Calculated properties

CaAsSe3 (P1), I_Se center (site 4 of 6), site fraction 1/18
functional: hybrid DFT (HSE06)
remark: doubtful: the cell, or its vacuum, may be too small for this result
ΔE_sub: 0.5 eV

CdI2-type hafnium(IV) telluride, Br_Te center, site fraction 1/18
functional: SOGGA
remark: doubtful: it includes the strain energy of another functional's geometry
ΔE_sub: -0.8 eV

In8PAs3Sb4 (Cm), Te_Sb center (site 2 of 4), site fraction 1/12
functional: DFT-PBEsol
remark: doubtful
ΔE_sub: -0.2 eV

NbMoN (P3m1), Sn substituting for Nb, 1 in 9
functional: DFT-PBEsol
ΔE_sub: 2.3 eV

tetragonal silicon(IV) sulfide, Zn_Si center, site fraction 1/8
functional: SevenNet-0 (machine-learned potential)
remark: doubtful: it relaxed to a cell whose proportions differ from the given one's by over 8%
ΔE_sub: 1.5 eV

Ag3In2GaSe6 (C2), Pb substituting for In (site 1 of 3), 1 in 4
functional: DFT-PBEsol
ΔE_sub: 1.0 eV

Al5GaAs3Sb3 (P3m1), Ge_As center (next to 1 Al and 3 Ga), site fraction 1/12
functional: DFT (r2SCAN)
ΔE_sub: 1.3 eV

Sc4Ga3Ge (Pmm2), Sn substituting for Ga (site 1 of 3), 1 in 12
functional: BEEF-vdW
remark: doubtful: it includes the strain energy of another functional's geometry
ΔE_sub: 0.1 eV

AlCrF6 (P-31c), Hg_Al center, site fraction 1/6
functional: DFT-PBEsol
ΔE_sub: 9.1 eV

Zn3Cd5S7Se (P3m1), Cl_S center (site 5 of 7), site fraction 1/21
functional: DFT-PBEsol
ΔE_sub: 0.9 eV

Ru2LaSrGe2 (P4mm), Ga_Ge center (site 1 of 2), site fraction 1/8
functional: optB88-vdW
remark: doubtful: it includes the strain energy of another functional's geometry
ΔE_sub: 0.4 eV

YAgAl (P31m), Mg substituting for Ag (next to 6 Al and 3 Y), 1 in 9
functional: optPBE-vdW
remark: doubtful: it includes the strain energy of another functional's geometry
ΔE_sub: 0.7 eV